Simulation summary

An O atom (bonded to 1 In, 1 Ga and 1 Zn; 1.70 Å from the defect) at interstitial H (charge +1; as a hydroxyl; nearest metals Ga at 2.4 Å, Ga at 2.5 Å, In at 2.5 Å, In at 2.6 Å and Zn at 3.3 Å) in amorphous-phase InGaZnO4 was studied in r²SCAN (remark: not checked against measurements; a learned potential made the glass; without the cell's charged background, about 0.2 eV higher per unit of positive charge; with the core hole its sign may differ), where its initial-state O 1s core-level binding energy shift relative to the O average in the defect-free film equals 0.17 eV and its initial-state O 1s core-level binding energy shift relative to the same atom in the defect-free structure equals 0.53 eV.